DFT results

ordered Zr<sub>0.75</sub>Ti<sub>0.25</sub>S<sub>2</sub> (R-3m) was studied in HSE06 (remark: doubtful: the cell and its end members may not have kept one structure), where its mixing energy relative to TiS<sub>2</sub> and ZrS<sub>2</sub> in the Fd-3m structure equals 9.835 meV atom⁻¹.